The reaction O-Zr(NEtMe)3* + H2 → O-ZrH(NEtMe)2* + HNEtMe (co-reactant's ligand exchange; following O-H* + Zr(NEtMe)4 → O-Zr(NEtMe)3* + HNEtMe; the grafted Zr is bonded to one O and one OH of the surface) on α-cristobalite SiO2(101) with a single-silanol density of 4.9 nm⁻² (computational cell spanning 1.63 nm^2) was studied in RPBE//r²SCAN+rVV10 (remark: not checked against measurements), where its adsorption energy before reaction (negative if bound) equals 0.02 eV, its reaction energy (from the separated reactants to the separated products) equals 0.23 eV, its reaction energy (from the separated reactants to the separated products, at the best site found) equals 0.04 eV, its reaction energy (from the separated reactants to the adsorbed products, before desorption) equals 0.08 eV and its desorption energy of the gaseous product equals 0.15 eV.